First-principles data

crystal & symmetry & system & functional & remark & result \\
\hline
GaP & F-43m & Ga vacancy at the P core of the Lomer edge dislocation, Burgers vector 1/2⟨110⟩, line along ⟨110⟩, glide plane (001), core structure: 5/7 ring, one defect per 15.4 Å of line & HSE06 on r²SCAN geometries & not checked against measurements; the crystal between the cell's cores is strongly sheared & most stable charge state at the dislocation core with the Fermi level at mid-gap -1 e; most stable charge state in the bulk with the Fermi level at mid-gap -2 e; ε(+3/+1) − E_VBM in the bulk 0.37 eV; ε(+1/-2) − E_VBM in the bulk 1.01 eV; ε(-2/-3) − E_VBM in the bulk 1.12 eV \\
SiO₂ on (001) silicon & - & O atom (bonded to 2 Si at 1.62 to 1.65 Å with an angle of 137°; 2.3 Å from the defect's centre; 1.9 Å into the amorphous SiO2 from the interface) at a Si dangling bond (backed by three O) with added Br (charge 0; 2.9 Å into the amorphous SiO2 from the interface) in a stack & PBEsol ΔSCF on HSE06 geometries & atoms' shifts narrowly missed their lab check; one small model of the interface & O 1s binding energy shift relative to the average inside the defect-free amorphous SiO₂ -0.39 eV; initial-state O 1s CLS vs. the mean line of the defect-free a-SiO₂ interior 0.30 eV; final-state contribution to the O 1s core-level shift relative to the mean line inside defect-free amorphous SiO₂ -0.69 eV \\
a single Mn adatom on Ir(111) under 3% of biaxial compression & - & - & transition-state theory on RPBE with r²SCAN+rVV10's prefactor & not checked against measurements & surface-diffusion hop rate per path, lowest-barrier direction, 25 °C 8.1e+09 s⁻¹; surface-diffusion hop rate per path, lowest-barrier direction, 100 °C 2.5e+10 s⁻¹; surface-diffusion hop rate per path, lowest-barrier direction, 250 °C 9.2e+10 s⁻¹ \\
tetragonal SrTiO3 & I4/mcm & Mg on Ti's site next to interstitial H, charge 0, spin 1/2, about C1 symmetry, nucleus: Ti with 6 O at 1.85 to 2.08 Å, 2.02 Å from the atom with the most spin & hybrid DFT (HSE06) & this charge is never the stable one; some of the distortion may be the host's own & ⁴⁷Ti isotropic hyperfine coupling constant 3.78 MHz; axial component of the ⁴⁷Ti hyperfine tensor, (A∥ − a_iso)/2 -0.27 MHz; quadrupole coupling constant eQV_zz/h for titanium-47 13.3 MHz; asymmetry parameter of the electric-field-gradient (EFG) tensor 0.56; Voronoi spin population of the atom -0.032 electrons; PAW-sphere s spin population of the atom -0.002 electrons \\
gas-phase dissociative ionization e⁻ + Mo(acac)3 → Mo(acac)2 + acac⁺ (rearranged) + 2 e⁻ & - & acac: acetylacetonato & r²SCAN-D4//ωB97X-D3(BJ) & not checked against measurements & thermochemical threshold at 0 K 12.54 eV \\
alpha-Al₂O₃ & R3̄c, No. 167 & Si_Al–Ge_Al, most stable geometry for each charge state & DFT (r2SCAN) & not checked against measurements & (0/−2) thermodynamic transition level above the valence band edge 5.85 eV; pressure coefficient of ε(0/-2) − EV 48 meV/GPa; rate of change with pressure of EC − ET for the (0/-2) level 2 meV/GPa \\
interstitial H in amorphous Sn-Zn oxide (Sn:Zn = 1:2) & - & 154-atom sample no. 4 & HISS & a learned potential made the glass; the activation energy is too high, to judge by measurements on In-Ga-Zn oxides & activation energy for long-range migration out of the deepest trap site, charge +1 0.98 eV \\
the aqueous oxidation of the Zn-Te bond of Zn(OH)(H2O)2-TeH (a cluster model of ZnTe) by Br2 & - & 3 further explicit waters, etchant at 1 mol/L, multistep oxidation & LC-ωPBE-D3(BJ)/SMD//B3LYP-D4 & this method missed its lab check; includes the metal's uptake of water; the metal may hold too few waters & ΔG of the reactant complex vs. separated reactants (25 °C) 8.7 kJ mol⁻¹; ΔG of TS1 for Te-Br bond formation at 25 °C with respect to the separate reactants 12.6 kJ mol⁻¹; relative Gibbs free energy of INT1 vs. separated reactants (bond intact, no new non-water group on the metal, 25 °C) -82.6 kJ mol⁻¹; Gibbs energy of the second intermediate relative to the separated reactants, with the bond intact and no new group other than water on the metal after the oxidant has split, 25 °C -124.0 kJ mol⁻¹; Gibbs energy of the third intermediate relative to the separated reactants (with the bond whole and no new group other than water on the metal after the oxidant has split, 25 °C) -167.9 kJ/mol \\
TiN/o-Hf₀.₅Zr₀.₅O₂/TiN stack in short circuit ((001)-oriented Pca2_1 film, Ti-terminated (111) electrodes) & - & film 8 cation planes thick, ordered alloy, rock-salt TiN strained in-plane to the film, abrupt one-domain model, polarization measured against cubic fluorite, Al-for-metal substitution in the electrode's first plane at the top interface, polarization toward the top interface & PBEsol on r²SCAN+rVV10 geometries & not checked against measurements; the film became distorted at an interface & out-of-plane electric field Ez inside the film (negative if antiparallel to P) -3.4 MV/cm \\
hydroxylated (010) surface of β-Ga₂O₃, with terminal and bridging OH at 5.8 and 5.8 nm⁻² respectively & - & etch step *Ga + *OH + HCl(g) + H2O(g) → *Ga-Cl + H2O(g) + H2O(g) (HCl turning OH into H2O, with H2O as the proton's relay), in-plane cell area of 1.37 nm² & r²SCAN+rVV10 & not checked against measurements; a better way to the gas may need less; no saddle was found; the barrier from the intact adsorbed state is unknown & max(E_later − E_earlier) over all pairs of states on the reaction pathway, desorption included 2.09 eV \\
CCHCH₂CHCCH₂CH₂CO adsorbate on Pt(111) & - & - & r²SCAN+rVV10//rev-vdW-DF2 & the same calculation in rev-vdW-DF2 missed its lab check & formation energy (gas-phase references: CH₄, H₂O, H₂) 7.47 eV \\
freestanding ZrO₂ membrane with (101) faces and 8 cation layers, derived from the polar oIII polymorph (Pca2_1) & - & P ∥ c, 1 O²⁻ adion on the positive face and 1 O²⁻ vacancy on the negative face per 37 Å² cell & PBEsol on r²SCAN+rVV10 geometries & not checked against measurements; includes the effect of the field from its faces' net charge; the bare film is only metastable & energy of the modified slab minus that of the bare slab, per pair of charges added to the faces -0.562 eV \\
a-InGaO (In:Ga = 2:1) & - & O atom (bonded to 3 In and 1 Ga; 3.11 Å from the defect) at an O vacancy (charge +2; the missing O was bonded to 2 In and 1 Ga; nearest metals Ga at 2.0 Å, In at 2.3 Å, In at 2.5 Å, Ga at 2.7 Å and In at 3.0 Å) & DFT (r2SCAN) & such values missed their lab check; a learned potential made the glass & C_Q (e²qQ/h) of ¹⁷O 2.47 MHz; EFG tensor asymmetry 0.85 \\
HF-adsorbed fluorinated w-ZnO(101̄0) (rearranged, with surface F, 4.5 HF/nm²) & - & removal of one surface atom as H2O(g), cell area 1.34 nm² & r²SCAN+rVV10 & not checked against measurements; a rebuilt layer, which a real surface needn't reach; an upper bound & E_rem, lowest value among the sites found, any ligands sourced from the surface 1.93 eV \\
single substitutional Ag impurity in the surface plane of Mo(100) & - & - & BEEF-vdW on rescaled rev-vdW-DF2 geometries & the same calculation in rev-vdW-DF2 missed its lab check on pure metals & substitutional energy of Ag at the Mo site (μ_Ag and μ_Mo from the pure solids) -0.63 eV; energy of segregation from the corresponding site 4.6 Å deep to this site (negative if favorable) -2.80 eV \\
amorphous phase of In-Ga-Zn-O with 3:1:2 cation stoichiometry & - & O atom (bonded to 1 In, 1 Ga and 2 Zn; 2.99 Å from the defect) at an O vacancy (charge 0; the missing O was bonded to 1 In and 2 Zn; nearest metals Zn at 1.7 Å, Zn at 1.8 Å, In at 1.8 Å, In at 3.2 Å and Ga at 3.5 Å) & HSE06 on r²SCAN geometries & such values missed their lab check; a learned potential made the glass; the sign means little, as η is near 1 & C_Q (e²qQ/h) of ¹⁷O 2.39 MHz \\
initially bare Si(111), with adatoms and rest atoms (2×2), after adsorbing 1.3 I per nm² & - & removal of one surface atom as SiI2(g), 1.53 nm² cell & rev-vdW-DF2//r²SCAN+rVV10 & not checked against measurements; a rebuilt layer, which a real surface needn't reach; an upper bound & E_rem, lowest value among the sites found, any ligands sourced from the surface 5.08 eV \\
Si dangling bond (backed by three O) with added S near the interface of SiO2 on Si0.75Ge0.25(110) strained to Si & - & 4.3 Å from interface 2 on the amorphous SiO₂ side & DFT (r2SCAN) & one site in one model; shallow levels aren't counted; a lower structure may be missing & energetically favoured charge state with EF at the top of the Si₀.₇₅Ge₀.₂₅ valence band 0.00 e; favored charge state under n-type-limit conditions, EF = EC of Si₀.₇₅Ge₀.₂₅ -1 e \\
4H-SiC (P63mc) with Mn on 2.78% of the Si sites (1.3×10²¹ cm⁻³) & - & periodic array of neutral dopants, site beside 4 C (quasi-cubic), at the undoped r2SCAN lattice, site symmetry 3m, no spin-orbit coupling & LAK on r²SCAN geometries & not checked against measurements; another form is close in energy, and other methods may prefer it & v_doped/v_undoped (conduction band velocity, supercell folding corrected, at the filling level for one electron per dopant) 0.96; Bloch spectral weight of the unfolded CB where EF would lie if each dopant donated one electron 79 %; manganese admixture in the conduction band at the level reached if each dopant gave one electron 8.9 %; projection of the pristine host conduction band onto the atom the dopant replaces, at the Fermi energy assuming one electron per dopant 1.7 % \\
a-HfO₂ (6.7 OH/nm²) with 6.7 HCl/nm² adsorbed & - & cell area 1.20 nm² & RPBE//r²SCAN+rVV10 & a rebuilt layer, which a real surface needn't reach; one patch of a glass that a learned potential made & ΔE_vac vs. the unmodified surface (referenced to the potential deep in the slab) 1.74 eV \\
amorphous TiSi2O6 & - & one Ne atom, at one cell's lowest site, centred 3.12 Å from the nearest atom of the undisturbed glass, closest contact Ne to O 3.12 Å, at rest & r²SCAN+rVV10 & a learned potential made the glass & highest harmonic eigenfrequency of the guest with the glass immobilised 60 cm-1; 2nd highest harmonic frequency from the guest-only partial Hessian 50 cm-1 \\
reaction Sc(N(CH3)2)* → Sc(CH3NCH2)* + H* on Sc/Si-terminated ScSi(010) (axes c < a < b) & - & - & r²SCAN+rVV10//rev-vdW-DF2 & this method puts whole depositions too far uphill & energy change of the surface reaction, each species adsorbed on its own -0.51 eV \\
reaction of aqueous Ge(OH)₄ with C₆H₆O₃ to form Ge(C₆H₅O₃)(OH)₃(H₂O) & - & ligand, in any protonation state: maltolate & ωB97M-V/SMD//B3LYP-D4 with 12 explicit outer waters plus a DLPNO-CCSD(T) correction found without them & not checked against measurements, and ωB97M-V/SMD's mean absolute error on binding constants is 2.5 log units & log Keq at 25 °C 2.6 \\
a-InGaO (In:Ga = 1:5) & - & Ga atom (bonded to 5 O; 3.92 Å from the defect) at an O vacancy holding one H (charge -1; as H on metal; the missing O was bonded to 1 In and 2 Ga; nearest metals Ga at 1.4 Å, Ga at 1.6 Å, In at 2.4 Å, Ga at 2.8 Å and Ga at 3.4 Å) & HSE06 on r²SCAN geometries & such values missed their lab check; a learned potential made the glass; metals trap two of the electrons, and in HSE06 such forms are almost never as stable as charge +1; the sign means little, as η is near 1 & ⁷¹Ga QCC (C_Q) -10.9 MHz \\